Simulation summary

compound  symmetry  system  functional  remark  result  measured
Ca2LaBiTe2  #164  -  rev-vdW-DF2  -  calculated band gap 0.33 eV  -
Bi2SnTe4  #166  -  HSE06+D3  -  calculated least direct gap 0.74 eV; density 7.69 g/cm³; energy above competing phases 14 meV/atom  density 7.49 g/cm³ (trigonal, calculated from lattice parameters)
TiTaO4  P21/c  temperature: 300  r²SCAN+U  without scattering by spins  lattice thermal conductivity in its best direction at 300 K by the Boltzmann equation in r2SCAN+U 13.85 W/(m K); mean lattice thermal conductivity with one isotope of each element at 300 K by the Boltzmann equation in r2SCAN+U 10.92 W/(m K); lattice thermal conductivity along a at 300 K by the Boltzmann equation in r2SCAN+U 10.67 W/(m K); lattice thermal conductivity along b at 300 K by the Boltzmann equation in r2SCAN+U 10.72 W/(m K); lattice thermal conductivity along c at 300 K by the Boltzmann equation in r2SCAN+U 13.73 W/(m K)  -
PbY3BiSi3O13  #173  temperature: 300  Boltzmann equation in PET-MAD, on a structure that the potential relaxed and DFT didn't  -  mean lattice thermal conductivity at 300 K by the Boltzmann equation in a learned potential 1.20 W/(m K); lattice thermal conductivity in its best direction at 300 K by the Boltzmann equation in a learned potential 1.81 W/(m K); lattice thermal conductivity in its worst direction at 300 K by the Boltzmann equation in a learned potential 0.89 W/(m K); ratio of the best direction's lattice thermal conductivity to the worst's at 300 K by the Boltzmann equation in a learned potential 2.03; mean lattice thermal conductivity with one isotope of each element at 300 K by the Boltzmann equation in a learned potential 1.20 W/(m K); mean width of the phonons, as a share of their frequency, at 300 K by the Boltzmann equation in a learned potential 4.38 %  -
ordered Ga0.5Al1.5O3  #2  -  r2SCAN meta-GGA  -  lattice thermal conductivity along a at 300 K by the Boltzmann equation in r2SCAN 19.82 W/(m K); lattice thermal conductivity along b at 300 K by the Boltzmann equation in r2SCAN 24.45 W/(m K); lattice thermal conductivity along c at 300 K by the Boltzmann equation in r2SCAN 22.56 W/(m K); free path beyond which half of the heat is carried at 300 K by the Boltzmann equation in r2SCAN 94.6 nm; mean lattice thermal conductivity with one isotope of each element at 300 K by the Boltzmann equation in r2SCAN 22.48 W/(m K); share of the heat-carrying phonons' scattering that is by four-phonon collisions at 300 K by the Boltzmann equation in r2SCAN 2.6 %  -
InGa3N4  P-4m2  -  r2SCAN meta-GGA  -  density 6.37 g/cm³; energy above competing phases 44 meV/atom; cohesive energy 4.21 eV/atom  -
ordered PbSn0.5Ge0.5Te2  #8  temperature: 300  r2SCAN meta-GGA  -  lattice thermal conductivity along c at 300 K by the Boltzmann equation in r2SCAN 0.72 W/(m K)  -
Cu2MgGeTe4  #121  temperature: 600, bands: hse06, carriers: electrons, doping: 19  AMSET without the carriers' screening of phonons (r²SCAN's bands fitted to HSE06's, with spin-orbit coupling)  -  Seebeck coefficient with 10¹⁹ electrons per cm³ at 600 K by AMSET -309 μV/K  -